Computed values

crystal; space group; method; bandwidth of hyperbolic dispersion [eV]; C* value in CIELAB colour space; L*; a* value; yellowness (b*); lowest plasma energy Ep over electric-field directions [eV]
cubic NiSi2; No. 225; r²SCAN; 0.00; 7; 73; -1; -7; 5.37
trigonal Ca3Mg2In; No. 164; r²SCAN; 0.00; 1; 83; -1; 0.0; 3.86
C15 CaNi2; -; r²SCAN; 0.00; 12; 80; -2; 12; 3.30
orthorhombic YTaB4; No. 55; r²SCAN; 0.00; 1; 73; 0.00; 0.7; 1.68
Y3Au7Si4; Immm; r²SCAN; 0.00; 3.7; 81; 0.00; 4; 2.72
LaGaBi2; P6/mmm; r²SCAN; 0.00; 4; 77; 3; 3; 2.64
tetragonal Ta2Mo; No. 139; r²SCAN+rVV10; 0.00; 2; 78; 1; 2; 5.31
monoclinic Nd4GaTe3; No. 13; r²SCAN+rVV10; 0.00; 8; 65; 1; 8; 2.62
orthorhombic Ta4GeC2; No. 63; r²SCAN; 0.00; 5; 79; -1; 5; 2.93
orthorhombic Sc7Pd2Te2; No. 44; r²SCAN; 0.00; 9; 69; 7; 6; 0.84
Zr2CS MAX phase; -; r²SCAN; 0.00; 7; 73; 1; 7; 2.45
Ti5In2Sn; I4/mmm; r²SCAN; 0.00; 4; 77; 1; 4; 1.47
tetragonal ordered Mn2Ga0.5Al2.5; No. 123; r²SCAN; 0.00; 2; 80.9; 1; 1; 2.48
orthorhombic NbWB2; No. 38; r²SCAN; 0.00; 4; 77; 2; 4; 5.53
tetragonal Ti5CoSb2; No. 140; r²SCAN; 0.00; 3; 77; 0.00; 3; 1.90
NbNi3; Pmmn; r²SCAN; 0.00; 1; 81; -1; -1; 2.79